Calculated properties

Compound	Space group	Case	Method	Remark	Result	expt.
SrRuPF	P4/nmm, No. 129	(100)-oriented surface, 14.0 Å thick layer	PBEsol+DMFT	-	calculated band gap 0.00 eV	-
CaAg₂S₂	P-3m1, No. 164	(11-20)-oriented surface, 4.1 Å thick layer	hybrid DFT (HSE06)	-	calculated band gap 2.17 eV	-
Li₂WF₆	P-31m, No. 162	neutral hydrogen interstitial defect, pure-element reservoirs, 27-atom supercell	OFR2	doubtful: it includes the strain energy of another functional's geometry	defect formation energy 2.19 eV	-
RuNi₂Al₃	P4/mmm, No. 123	(101)-oriented surface, 11.2 Å thick layer	rMS-RPBEl	-	work function 4.33 eV	-
CrPd₂Au	P4/mmm, No. 123	molybdenum-for-chromium substitution, 1 out of 8	DFT (PBEsol)	-	substitution energy 0.25 eV	-
MgSc₄AgZn₂	R-3m, No. 166	(11-20)-oriented surface, 11.9 Å thick layer	MACE-MPA-0 (machine-learned potential)	-	surface energy 1.11 J/m2	-
Sc₄Co₂Au	-	(0001) slab, film thickness ~14 Å, plane indexed on the ordered lattice, Ti replacing the outermost Sc atoms	DFT (r2SCAN)	doubtful	work function 3.15 eV	-
AgTlRhF6	P312	neutral Cu interstitial, 27-atom cell	DFT (r2SCAN)	-	density of states within about 0.4 eV of the Fermi level 0.509 states/eV per atom; spin polarisation near the Fermi level -31.17 %; net spin moment of the cell 1.997 μB; largest spin moment on one atom 0.745 μB	-
hcp Al	-	-	DFT (r2SCAN)	-	density of states within about 0.2 eV of the Fermi level 0.385 states/eV per atom; mean Fermi velocity 15.34 10⁵ m/s	-
NbCoAl₅	P4/mmm, No. 123	neutral niobium antisite on the cobalt site, periodic cell with 28 atoms	DFT (PBEsol)	-	density of states within about 0.4 eV of the Fermi level 0.533 states/eV per atom	-
LaIr2	Fd-3m	-	DFT (r2SCAN)	-	lattice constant a 7.702 Å; density 15.22 g/cm³; mean distance to the nearest neighbour 2.880 Å; mean distance from Ir to its 6 nearest neighbours 2.723 Å	a = 7.686 Å (C15 Cu2Mg type)
Mg6Pd2Zn	P-3m1	(11-20) surface, 9.2 Å film	DFT (r2SCAN)	-	work function 3.90 eV	-
Pd₃Au₂Al	C2/m, No. 12	neutral gold monovacancy (site 3 of 3), pure-element reservoirs, 36-atom supercell	DFT (PBEsol)	-	defect formation energy 1.35 eV	-
ScCoCuSn	F-43m, No. 216	neutral tin antisite on the scandium site, periodic cell with 32 atoms	PBEsol+DMFT	-	largest lasting moment of a d shell in the paramagnet 0.408 μB; largest instantaneous moment of a d shell 1.413 μB	-
TiPtAu₇	Imm2, No. 44	-	SevenNet-0 (machine-learned potential)	doubtful: it relaxed to a cell whose proportions differ from the given one's by over 8%	energy of formation -0.21 eV/atom	-
CaZrN₂	R-3m, No. 166	neutral nitrogen monovacancy, pure-element reservoirs, 28-atom supercell	hybrid DFT (HSE06)	doubtful: it includes the strain energy of another functional's geometry	defect formation energy 3.66 eV	-
In8Se	I4/mmm	(100) surface, 11.3 Å film	DFT (r2SCAN)	-	surface energy 0.32 J/m2	-
Pd20Te7	R-3	Mn substituting for Pd (site 3 of 4), 1 in 20	r2SCAN+rVV10	-	substitution energy -0.18 eV	-
Hf₂GaC	R-3m, No. 166	(11-20)-oriented surface, 4.9 Å thick layer	hybrid DFT (HSE06)	-	density of states within about 0.2 eV of the Fermi level 0.461 states/eV per atom	-
TaNb₃Se₈	P-3m1, No. 164	-	HSE12s	-	calculated band gap 0.00 eV	-
CuGa2Te4	P-42m	-	DFT (r2SCAN)	-	density of states within about 0.4 eV of the Fermi level 0.459 states/eV per atom	-
Zr₃TiN₄	I4/mmm, No. 139	-	BEEF-vdW	-	density of states within about 0.4 eV of the Fermi level 0.425 states/eV per atom	-
MgZnSiO4	Imma	-	DFT (PBEsol)	-	energy of formation -2.38 eV/atom	-
TiTa₂Ru₅Al₂	P4/mmm, No. 123	-	DFT (r2SCAN)	-	density of states within about 0.4 eV of the Fermi level 0.362 states/eV per atom	-